Computed values

Task: estimate the DFT (PBE) result for the (11-20) surface of Ti2CSn MAX phase (P63/mmc) (4.8 Å film).
Answer: E_surf 1.96 J/m^2

Q: What does DFT (r2SCAN) give for the (11-20) face of rhombohedral CdZnO2 (R3m, no. 160) (slab thickness = 3.4 Å)?
A: The E_surf is 0.69 J/m^2.

Task: estimate the DFT (PBEsol) result for the (11-20) surface of Ta2BP (R-3m) (10.0 Å film).
Answer: E_surf 2.72 J/m^2

Task: estimate the DFT (PBEsol) result for the (10-10) face of hexagonal InAlO3 (P6_3/mmc, no. 194) (slab thickness = 5.6 Å).
Answer: E_surf 0.94 J/m^2

Q: What does DFT (PBEsol) give for the (100) face of monoclinic CoNiAl2 (P2_1, no. 4) (slab thickness = 9.1 Å)?
A: The E_surf is 2.04 J/m^2.

Task: estimate the PET-MAD-S 1.6 (machine-learned potential) result for the (11-20) face of trigonal MgZnO2 (P3m1, no. 156) (slab thickness = 6.6 Å).
Answer: E_surf 1.34 J/m^2

Q: What does PET-MAD-S 1.6 (machine-learned potential) give for the (010) surface of TaMo (Cmmm) (11.7 Å film)?
A: The E_surf is 2.64 J/m^2.

Task: estimate the PET-MAD-S 1.6 (machine-learned potential) result for the (010) face of orthorhombic Ta2O5 (Cmmm, no. 65) (slab thickness = 13.0 Å).
Answer: E_surf 0.77 J/m^2